interstitial B at the Σ7 (321)[-111] symmetric tilt grain boundary in bcc W, GB area per B atom 0.38 nm², pulled perpendicular to the GB at 0 K with Poisson contraction suppressed, GBs spaced 13 Å apart in a 60-site bicrystal of minimum transverse size 5.5 Å, strain referred to the length L_0 of the pure bicrystal / r2SCAN meta-GGA / distance between the B-W neighbours that the load stretches most (at 0% strain): 2.58 Å / maximum void radius (center to nearest nucleus) at 0% strain: 2.2 Å